Formula	System	Method	Remark	Result
hydroxylated monoclinic HfO2(-111), with 2.3 terminal OH and 2.3 bridging OH per nm²	one impact of a neutral 50 eV Ar atom, incident along the normal, aimed at a point 0.1 Å from the highest Hf atom, on a line that passes 1.78 Å from O 0.7 Å below the top and 0.10 Å from Hf 1.7 Å below the top, slab at 0 K, depths below the host's highest atom, negative above it	r²SCAN molecular dynamics	the pseudopotentials make the closest collision's repulsion too high; the total energy wasn't well conserved; one trajectory, not a mean	instantaneous slab kinetic energy (t = 0.8 fs) 0.00 eV; instantaneous slab kinetic energy (t = 5 fs) 0.00 eV; instantaneous slab kinetic energy (t = 9.2 fs) 0.00 eV; instantaneous slab kinetic energy (t = 13.4 fs) 0.03 eV; instantaneous slab kinetic energy (t = 17.6 fs) 0.36 eV; instantaneous slab kinetic energy (t = 23.1 fs) 8.89 eV
rearranged form of amorphous Si3N4 with NH2 and NH	one impact of a neutral 25 eV O atom, incident along the normal, on a line that passes 1.12 Å from N 4.2 Å below the top and 0.41 Å from Si 5.2 Å below the top, slab at 0 K, depths below the host's highest atom, negative above it	r²SCAN molecular dynamics	one trajectory, not a mean; a learned potential made the glass	instantaneous slab kinetic energy (t = 22.2 fs) 0.12 eV; instantaneous slab kinetic energy (t = 25.7 fs) 0.28 eV; instantaneous slab kinetic energy (t = 31.1 fs) 6.45 eV; instantaneous slab kinetic energy (t = 37 fs) 13.03 eV; instantaneous slab kinetic energy (t = 65.2 fs) 7.29 eV; instantaneous slab kinetic energy (t = 123.9 fs) 8.50 eV
amorphous SiO2 with 1.4 free OH per nm²	one impact of a neutral 5 eV Cl atom, incident along the normal, aimed at a point 0.1 Å from the highest Si atom, on a line that passes 1.28 Å from O at the top and 1.96 Å from H 0.1 Å above the top, slab at 0 K, depths below the host's highest atom, negative above it	r²SCAN molecular dynamics	the total energy wasn't well conserved; one trajectory, not a mean; a learned potential made the glass	instantaneous slab kinetic energy (t = 442.1 fs) 1.64 eV
dimerized Si(100) (2×1) with a single H chemisorbed on every dimer atom	one impact of a neutral 50 eV Ar atom, incident at 55° from the normal, on a line that passes 1.07 Å from H 1.4 Å above the top and 1.85 Å from Si at the top, slab at 0 K, depths below the host's highest atom, negative above it	r²SCAN molecular dynamics	one trajectory, not a mean	instantaneous slab kinetic energy (t = 184.9 fs) 14.90 eV; instantaneous slab kinetic energy (t = 225.1 fs) 10.71 eV; instantaneous slab kinetic energy (t = 346.2 fs) 9.32 eV